## gas-phase reaction GaMe2F → GaMeF + Me
a collision-limit estimate on PBE0-D3(BJ) results
remark: not checked against measurements
upper limit of log10 k∞ (k∞ in s⁻¹) at 200 °C: -15.5
upper limit of log10 k∞ (k∞ in s⁻¹) at 300 °C: -9.6
upper limit of log10 k∞ (k∞ in s⁻¹) at 400 °C: -5.5

## the gas-phase reaction HfCp(NEt2)3 → HfCp(NEt2)2 + NEt2
a collision-limit estimate on PBE0-D3(BJ) results
remark: not checked against measurements
upper limit of log10 k∞ (k∞ in s⁻¹) at 200 °C: -17.4
upper limit of log10 k∞ (k∞ in s⁻¹) at 300 °C: -10.7
upper limit of log10 k∞ (k∞ in s⁻¹) at 400 °C: -6.0

## gas-phase reaction YEtCl2 → YCl2 + Et
a collision-limit estimate on PBE0-D3(BJ) results
remark: not checked against measurements
upper limit of log10 k∞ (k∞ in s⁻¹) at 200 °C: -10.2
upper limit of log10 k∞ (k∞ in s⁻¹) at 300 °C: -5.1
upper limit of log10 k∞ (k∞ in s⁻¹) at 400 °C: -1.5

## gas-phase reaction TiCpF3 → TiCpF2 + F
a collision-limit estimate on ωB97M(2)//PBE0-D3(BJ) results
remark: not checked against measurements
upper limit of log10 k∞ (k∞ in s⁻¹) at 200 °C: -38.4
upper limit of log10 k∞ (k∞ in s⁻¹) at 300 °C: -28.5
upper limit of log10 k∞ (k∞ in s⁻¹) at 400 °C: -21.5

## gas-phase reaction TiCp2(OH)2 → TiCp2(OH) + OH
a collision-limit estimate on ωB97M-V//PBE0-D3(BJ) results
remark: not checked against measurements; unsure, as CCSD(T) disagrees
upper limit of log10 k∞ (k∞ in s⁻¹) at 200 °C: -14.9
upper limit of log10 k∞ (k∞ in s⁻¹) at 300 °C: -9.0
upper limit of log10 k∞ (k∞ in s⁻¹) at 400 °C: -4.9

## gas-phase reaction Zr(MeCp)H3 → Zr(MeCp)H2 + H
a collision-limit estimate on ωB97M-V//PBE0-D3(BJ) results
remark: not checked against measurements
upper limit of log10 k∞ (k∞ in s⁻¹) at 200 °C: -17.0
upper limit of log10 k∞ (k∞ in s⁻¹) at 300 °C: -11.0
upper limit of log10 k∞ (k∞ in s⁻¹) at 400 °C: -6.8

## gas-phase reaction SnH3(OiPr) → SnH2(OiPr) + H
a collision-limit estimate on ωB97M-V//PBE0-D3(BJ) results
remark: not checked against measurements
upper limit of log10 k∞ (k∞ in s⁻¹) at 200 °C: -17.3
upper limit of log10 k∞ (k∞ in s⁻¹) at 300 °C: -11.3
upper limit of log10 k∞ (k∞ in s⁻¹) at 400 °C: -7.1

## gas-phase reaction AlH2(NHtBu) → AlH2 + NHtBu
a collision-limit estimate on CCSD(T)//PBE0-D3(BJ) results
remark: not checked against measurements
upper limit of log10 k∞ (k∞ in s⁻¹) at 200 °C: -28.3
upper limit of log10 k∞ (k∞ in s⁻¹) at 300 °C: -20.0
upper limit of log10 k∞ (k∞ in s⁻¹) at 400 °C: -14.2

## the gas-phase reaction Ag(MeCp) → Ag + MeCp
a collision-limit estimate on r2SCAN-D4//PBE0-D3(BJ) results
remark: not checked against measurements
upper limit of log10 k∞ (k∞ in s⁻¹) at 200 °C: 1.2
upper limit of log10 k∞ (k∞ in s⁻¹) at 300 °C: 3.8
upper limit of log10 k∞ (k∞ in s⁻¹) at 400 °C: 5.7

## gas-phase reaction CdBr2 → CdBr + Br
a collision-limit estimate on ωB97M-V//PBE0-D3(BJ) results
remark: not checked against measurements
upper limit of log10 k∞ (k∞ in s⁻¹) at 200 °C: -19.6
upper limit of log10 k∞ (k∞ in s⁻¹) at 300 °C: -13.2
upper limit of log10 k∞ (k∞ in s⁻¹) at 400 °C: -8.7

## the gas-phase reaction Si(NMe2)3(OSiH3) → Si(NMe2)3 + OSiH3
a collision-limit estimate on ωB97M-V//PBE0-D3(BJ) results
remark: not checked against measurements
upper limit of log10 k∞ (k∞ in s⁻¹) at 200 °C: -45.4
upper limit of log10 k∞ (k∞ in s⁻¹) at 300 °C: -34.1
upper limit of log10 k∞ (k∞ in s⁻¹) at 400 °C: -26.1

## the gas-phase reaction Ru(C2H4)(CO)4 → Ru(C2H4)(CO)3 + CO
a collision-limit estimate on PBE0-D3(BJ) results
remark: not checked against measurements
upper limit of log10 k∞ (k∞ in s⁻¹) at 200 °C: 2.3
upper limit of log10 k∞ (k∞ in s⁻¹) at 300 °C: 5.1
upper limit of log10 k∞ (k∞ in s⁻¹) at 400 °C: 7.0